Calculations on MgCdSSe (No. 25) (+0.5% uniaxial strain along [010]) with CHGNet 0.3.0 (machine-learned potential) yield a volume of 26.6 Å³ per atom. Calculations on TiSi₄C₅ (No. 44) with PBEsol (remark: doubtful) yield a hole mass (harmonic mean over directions) of 0.897 m_e.